SrSiO3 (P2_12_12_1) by PBEsol → polycrystalline shear modulus in the Voigt-Reuss-Hill approximation 35.54 GPa, aggregate Young's modulus Y (VRH) 89.34 GPa, isotropic Poisson ratio (VRH) 0.257, polycrystalline longitudinal elastic wave velocity vl 5.294 km/s, transverse acoustic velocity vT in polycrystalline form 3.028 km/s
Li2LuAlO4 (I-42m) by PET-OMAD-S (machine-learned potential) (remark: doubtful: it relaxed to a cell whose proportions differ from the given one's by over 8%) → polycrystalline shear modulus in the Voigt-Reuss-Hill approximation 48.83 GPa, aggregate Young's modulus Y (VRH) 123.2 GPa, stiffness matrix element C11 232.8 GPa, stiffness matrix element C12 79.13 GPa, stiffness matrix element C13 62.91 GPa, stiffness matrix element C33 67.55 GPa
CaPtWO6 (P312) by PET-OMAD-S (machine-learned potential) → polycrystalline shear modulus in the Voigt-Reuss-Hill approximation 40.04 GPa, aggregate Young's modulus Y (VRH) 106.2 GPa, stiffness matrix element C11 185.8 GPa, stiffness matrix element C12 98.42 GPa, stiffness matrix element C13 74.79 GPa, stiffness matrix element C33 106.5 GPa
Ta2TiMoP4 (P3m1) by PET-MAD-S 1.6 (machine-learned potential) → polycrystalline shear modulus in the Voigt-Reuss-Hill approximation 116.4 GPa, aggregate Young's modulus Y (VRH) 281.2 GPa, stiffness matrix element C11 258.5 GPa, stiffness matrix element C12 68.48 GPa, stiffness matrix element C13 117.5 GPa, stiffness matrix element C33 359.0 GPa
Ba2Ca2Ag4AsP3 (Cm) by PBEsol → polycrystalline shear modulus in the Voigt-Reuss-Hill approximation 36.56 GPa, aggregate Young's modulus Y (VRH) 91.74 GPa, max. Γ phonon freq. (computed cell) 282.6 cm⁻¹, ΔE_mix vs. P-3m1 BaCaAg2As2 and P-3m1 BaCaAg2P2 2.306 meV per atom, isotropic Poisson ratio (VRH) 0.255, polycrystalline longitudinal elastic wave velocity vl 4.379 km/s
CoPt4 (I4/m) by MACE-MPA-0 (machine-learned potential) → polycrystalline shear modulus in the Voigt-Reuss-Hill approximation 83.93 GPa, aggregate Young's modulus Y (VRH) 226.8 GPa, stiffness matrix element C11 348.7 GPa, stiffness matrix element C12 190.7 GPa, stiffness matrix element C13 219.8 GPa, stiffness matrix element C33 328.6 GPa
CsRbGaInO4 (P2/m) by SevenNet-0 (machine-learned potential) → polycrystalline shear modulus in the Voigt-Reuss-Hill approximation 31.11 GPa, aggregate Young's modulus Y (VRH) 83.59 GPa, isotropic Poisson ratio (VRH) 0.344, polycrystalline longitudinal elastic wave velocity vl 4.631 km/s, transverse acoustic velocity vT in polycrystalline form 2.260 km/s, θD from the mean sound velocity 300.5 K
W6AlSi (Pm-3) by SevenNet-0 (machine-learned potential) → polycrystalline shear modulus in the Voigt-Reuss-Hill approximation 91.28 GPa, aggregate Young's modulus Y (VRH) 248.9 GPa, stiffness matrix element C11 536.0 GPa, stiffness matrix element C12 187.6 GPa, stiffness matrix element C44 57.40 GPa, isotropic Poisson ratio (VRH) 0.363